| crystal | symmetry | case | functional | workfunction [eV] |
|---|---|---|---|---|
| FeIr2Be | Fm-3m | (111) surface | r²SCAN | 5.0 |
| TiV2Pd9(0001) surface | P-3m1, no. 164 | - | r²SCAN | 4.7 |
| MoCo(110) surface | Cmme, no. 67 | - | r²SCAN | 4.4 |
| Co2Zn3 | I4/mmm | (001) surface | r²SCAN+rVV10 | 4.0 |
| MoFe3Al6Si2(110) surface | P4/nmm, no. 129 | - | GGA-PBEsol | 4.5 |
| Zr2IrPd5(112) surface | P4/mmm, no. 123 | - | r²SCAN | 4.8 |
| GdCo | P63/mmc | (10-13) surface | r²SCAN | 3.1 |
| ZnSn2Sb2(10-1) surface | C2/m, no. 12 | - | r²SCAN+rVV10 | 4.0 |